Calculated properties

At the LAK on r2SCAN geometries level, a Zn atom (bonded to 3 O and 1 H; to 4 O without the defect; 1.72 Å from the defect) at an O vacancy holding two H (charge +2; as one H on metal and a hydroxyl; the missing O was bonded to 4 Zn; nearest metals Zn at 1.7 Å, Zn at 2.0 Å, Zn at 2.2 Å, Zn at 2.6 Å and In at 3.1 Å) in amorphous In-Zn-O with In:Zn = 1:5 (remark: such values missed their lab check; a learned potential made the glass; includes a lasting rearrangement of the glass) shows a ⁶⁷Zn quadrupolar coupling constant C_Q of 18.4 MHz.

At the HSE06 on r2SCAN geometries level, a Zn atom (bonded to 3 O; to 4 O without the defect; 2.73 Å from the defect) at interstitial H (charge -1; as a hydroxyl; nearest metals Zn at 2.2 Å, Zn at 2.3 Å, Zn at 2.3 Å, Zn at 2.4 Å and Zn at 2.5 Å) in amorphous Ga-Zn-O with Ga:Zn = 1:5 (remark: such values missed their lab check; a learned potential made the glass; it may ionize in a larger cell; metals trap two of the electrons, and in HSE06 such forms are almost never as stable as charge +1) shows a ⁶⁷Zn quadrupolar coupling constant C_Q of 22.6 MHz.